Simulation summary

* Cu2ZnSnSe4 (space group I-42m), Si substituting for Cu, 25% Si: r²SCAN unit cell dimension a 5.807 Å, c 11.65 Å, mean distance between the dopant and its 4 nearest neighbours 2.315 Å, relative change in volume per atom 6.212 %
* BiSbS4 (space group Cm): rev-vdW-DF2 (remark: doubtful) hole effective mass m_h* harmonically averaged over directions 0.303 m₀
* HfZr3S4Se4 (space group P1), Bi substituting for S (site 2 of 4), 1 in 8: HSE06+D3(BJ) (remark: doubtful: the cell isn't fully relaxed) calculated energy separation between the highest filled and lowest empty states 0.000 eV
* TaNb2MoCo8 (space group P-4m2), Hf substituting for Nb, 1 in 4: r²SCAN (remark: doubtful: the cells may be in different spin or electronic states, so their differences needn't come from the stated change) DOS within ~0.4 eV of E_F 1.003 states/eV per atom, net magnetic moment of the simulation cell (spin only) 26.73 Bohr magnetons